{"compound": "ilmenite-type lithium tantalate", "space_group": "R-3, no. 148", "method": "r2SCAN+U", "G [GPa]": 40, "elastic modulus [GPa]": 105, "experimental value": "LiTaO3 (R3c): Young's modulus = 200 GPa (approximate value); LiTaO3 (trigonal, R3c): shear modulus = 92.02 GPa (298 K, Hill average of measured adiabatic single-crystal elastic constants)"}
{"compound": "Os4GaSi3", "space_group": "P4/mmm, no. 123", "method": "DFT (PBEsol)", "G [GPa]": 116, "elastic modulus [GPa]": 307}
{"compound": "Cs4Pd", "space_group": "I4/mmm, no. 139", "method": "r2SCAN+rVV10", "G [GPa]": 2, "elastic modulus [GPa]": 4}
{"compound": "Th2S3-type titanium(III) oxide", "method": "r2SCAN+U", "G [GPa]": 137, "elastic modulus [GPa]": 338, "experimental value": "Ti2O3 (α-Al2O3 type, R-3c): shear modulus = 93.92 GPa (300 K, Hill average of single-crystal constants, ultrasonic pulse)"}
{"compound": "Fr2GeO3", "space_group": "C2/m, no. 12", "method": "r2SCAN meta-GGA", "G [GPa]": 8, "elastic modulus [GPa]": 22}
{"compound": "AgHgZnInSeS3", "space_group": "Pc, no. 7", "method": "r2SCAN meta-GGA", "G [GPa]": 18, "elastic modulus [GPa]": 50}
{"compound": "oxygen monofluoride", "space_group": "C2, no. 5", "method": "r2SCAN+rVV10", "G [GPa]": 4, "elastic modulus [GPa]": 10}
{"compound": "HgGa2Te2", "space_group": "R-3m, no. 166", "method": "r2SCAN+D4", "G [GPa]": 8, "elastic modulus [GPa]": 23}